[r²SCAN] La3YMg (C2/m, #12): first-neighbor distance r(Mg–Mg) = 2.95 Å, Y–Mg nearest-neighbor distance = 3.30 Å, La–Mg nearest-neighbor distance = 3.36 Å, first-neighbor distance r(La–La) = 3.55 Å